Calculated properties

We ran LAK on r2SCAN geometries on a Zn atom (bonded to 4 O; 3.96 Å from the defect) at an O vacancy (charge +2; the missing O was bonded to 3 Ga and 1 Zn; nearest metals Ga at 2.1 Å, Zn at 2.3 Å, Ga at 2.4 Å, Ga at 2.4 Å and Ga at 3.1 Å) in low-density a-InGaZnO4 (ρ = 5.53 g/cm³) (remark: such values missed their lab check; a learned potential made the glass) and found that its nuclear quadrupole coupling constant C_Q of ⁶⁷Zn is -26.8 MHz.